Within r²SCAN, rhombohedral PtCu3 (#166) is found to have a calculated density of 12.61 g cm⁻³, a nearest-neighbor distance averaged over all atoms of 2.541 Å, a unit-cell parameter a of 2.657 Å, a lattice constant c of 24.93 Å and a mean Cu-site bond distance (CN = 12) of 2.607 Å. rhombohedral ordered Cd0.5Mg0.5S0.5Se0.5 (#160) was studied in r²SCAN, where its calculated density equals 3.998 g cm⁻³, its nearest-neighbor distance averaged over all atoms equals 2.517 Å, its unit-cell parameter a equals 4.175 Å, its lattice constant c equals 40.90 Å and its mean Mg-site bond distance (CN = 4) equals 2.515 Å. Within GGA-PBEsol, Ca2ScS3 (P-3m1) is found to have a calculated density of 3.035 g cm⁻³, a nearest-neighbor distance averaged over all atoms of 2.696 Å, a unit-cell parameter a of 3.827 Å, a lattice constant c of 9.547 Å and a mean Sc-site bond distance (CN = 6) of 2.634 Å. Within r²SCAN, Ag2CuAl (Imm2) is found to have a calculated density of 8.410 g cm⁻³, a nearest-neighbor distance averaged over all atoms of 2.601 Å, a unit-cell parameter a of 3.099 Å, a lattice parameter b of 4.434 Å, a lattice constant c of 8.802 Å and a mean Al-site bond distance (CN = 12) of 2.808 Å.